Calculations on Ga2AlTe3 [C2/m] with r²SCAN and r²SCAN+rVV10 yield an ε_inf of 8.00, an ε0 − ε∞ of 1.99, an optical index n of 2.83, a birefringence magnitude of 0.395, a below-gap reflectance of 0.228 and an αe of 30.9 Å³ per formula unit.
Calculations on AuRhS2 [R-3m] with hybrid DFT (HSE06) yield an ε_inf of 10.1, an optical index n of 3.18, a birefringence magnitude of 0.055, a below-gap reflectance of 0.272 and an αe of 13.6 Å³ per formula unit.